Computed values

Mo2TiWS8 (space group No. 44)
functional: r2SCAN+D3(BJ)
density of states within about 0.4 eV of the Fermi energy: 0.250 states/eV per atom